Calculated properties

1. CuO2Br, slab cut parallel to the (11-20) plane, about 9 Å thick (on the ordered crystal's own axes), with Ag for the outermost Cu: PBEsol+DMFT largest paramagnetic-state d-shell local moment at long times 0.632 μ_B, largest instantaneous d-shell magnetic moment 0.957 μ_B, mass enhancement m*/m 1.829
2. orthorhombic Au2Cu (space group Pnma, no. 62): HSE computed E_gap 0.00 eV
3. tetragonal AgF2(101) slab (space group I4/mcm, no. 140), 11.1 Å film: GGA-PBEsol (remark: doubtful: the cells may differ in a second way, such as a distortion that only some of them made, so their differences needn't come from the stated change) work function 6.49 eV
4. Ba2PtPd (space group P21/m), (100) surface, 11.4 Å film: GGA-PBEsol specific surface energy 0.64 J/m²
5. tetragonal Ta2Nb2CrN5 (space group I4mm, no. 107): OFR2 (remark: not the ground state; doubtful: it includes the strain energy of another functional's geometry) formation energy from the elements -1.09 eV/atom
6. hexagonal Mg6ZnIn2 (space group P-62m, no. 189): rev-vdW-DF2 density of states N(E) averaged over approximately E_F ± 0.2 eV 0.453 states/eV per atom
7. LiMnPt2Sn2 (space group P-4m2): r²SCAN atomic volume 19.8 Å³/atom
8. CdTe (space group P42/mnm): MS-PBEl formation energy from the elements -0.42 eV/atom [lab value: CdTe (F-43m): formation enthalpy -92.5 kJ/mol (single crystal, 298 K)]
9. orthorhombic La2Pt3IrSn4 (space group C222, no. 21), neutral lanthanum vacancy defect, 30-atom cell: vdW-DF-cx density of states N(E) averaged over approximately E_F ± 0.4 eV 0.582 states/eV per atom
10. orthorhombic Sr2PtH6(110) slab (space group Cmce, no. 64), 5.1 Å film: HSE IP 5.04 eV
11. tetragonal In4GeS3 (space group I4/mmm, no. 139), neutral indium vacancy defect (next to 2 Ge and 4 S), 32-atom cell: HISS density of states N(E) averaged over approximately E_F ± 0.4 eV 0.173 states/eV per atom
12. orthorhombic AlBiO4(100) slab (space group Cmmm, no. 65), 9.7 Å film: vdW-DF3-opt2 work function 7.13 eV